At the LAK on r²SCAN geometries level, an O atom (bonded to 4 In; 3.34 Å from the defect) at an O vacancy (charge +2; the missing O was bonded to 3 In and 1 Zn; nearest metals Zn at 2.1 Å, In at 2.4 Å, In at 2.7 Å, In at 2.8 Å and Ga at 3.2 Å) in In-Ga-Zn oxide (amorphous, 4:1:1 metal atomic ratio) (remark: such values missed their lab check; a learned potential made the glass; includes a lasting rearrangement of the glass; the sign means little, as η is near 1) shows a ¹⁷O NMR quadrupolar coupling parameter C_Q of 2.50 MHz.

At the TASK level, an O vacancy with added NH near the a-Al2O3/a-InGaZnO4 interface (in the amorphous Al2O3, 0.4 Å away from interface 2) (remark: one site in one model; a metastable level in HSE06; the passivant doesn't stay bonded at the defect; the same calculation in HSE06 missed its lab check) shows a +2/+1 trap level above the valence band edge of amorphous InGaZnO4 of 0.20 eV and a +1/0 trap level above the valence band edge of amorphous InGaZnO4 of 0.42 eV.